{"compound": "Hf2TaS5Se", "space_group": "#8", "system": "2D sheet, 1 layer", "method": "r²SCAN", "work function [eV]": 5.1}
{"compound": "ordered In0.5Ga0.5Sb", "space_group": "#156", "system": "(11-20) surface, 6.7 Å film", "method": "GGA-PBEsol", "surface energy γ [J/m²]": 0.4}
{"compound": "HfTiO4", "space_group": "P21212", "system": "(010) surface, 7.6 Å film", "method": "GGA-PBEsol", "electron affinity χ [eV]": 3.9}
{"compound": "PtPb", "space_group": "P63/mmc", "system": "(10-10) surface, 11.2 Å film", "method": "GGA-PBE", "work function [eV]": 4.0}